Simulation summary

rev-vdW-DF2 gives NaIn2GaI4 (P2/m) (-1.5% uniaxial strain along [001]) a strain energy of 0.357 meV per atom and a σ (uniaxial, tension positive) of -0.187 GPa.
mBEEF predicts that cubic AlN (F-43m) (biaxially strained by -3% in the (001) plane) has a strain energy of 19.93 meV per atom and an average in-plane stress (tensile positive) of -10.50 GPa.
vdW-DF-C09 predicts that CsBrF2 (R-3m) (+1.5% biaxial strain in the (0001) plane) has a strain energy of 1.165 meV per atom and an average in-plane stress (tensile positive) of 0.564 GPa.
r2SCAN meta-GGA predicts that Pb2SnSSe2 (P-3m1) (-1% biaxial strain in the (10-10) plane) has a strain energy of 1.577 meV per atom and an average in-plane stress (tensile positive) of -0.916 GPa.